Calculated properties

- a-SiC:H (42 at.% H, Si$_{40}$C$_{44}$H$_{60}$), reaction Si-Si + NH3 → Si-NH2 + H-Si of one molecule with one Si-Si bond, at one 2.31 Å bond picked as typical, with the attacked Si bonded to 1 H, 2 C and 1 Si, and the leaving Si to 2 C and 2 Si at angles of 103°, 113° and 114° to the bond, in the product: r2SCAN+rVV10 (remark: the glass is a bond-switching model) separation between the attacked Si and the departing Si 3.41 Å, separation between the Si under attack and the incoming molecule's N 1.70 Å, N(molecule)–H(transferred) distance 2.72 Å, internuclear distance r from the migrating H to the leaving-group Si 1.46 Å
- amorphous SiOₓ with x = 1.5 (modelled as Si44O66), reaction Si-Si + NH3 → Si-NH2 + H-Si of one molecule with one Si-Si bond, at one 2.42 Å bond picked for a low transition state, with the attacked Si bonded to 2 O and 2 Si, and the leaving Si to 2 O and 2 Si at angles of 102°, 111° and 117° to the bond, with the molecule beside it, before it reacts: r2SCAN+rVV10 (remark: the glass is a bond-switching model) separation between the attacked Si and the departing Si 2.44 Å, separation between the Si under attack and the incoming molecule's N 2.06 Å, N(molecule)–H(transferred) distance 1.02 Å, internuclear distance r from the migrating H to the leaving-group Si 3.06 Å